PBEsol+U run on LiNbO3-type LiUO3, point defect Hg_Li, 1/8 substitution (remark: doubtful) finished: calculated widest gap near the Fermi level = 2.127 eV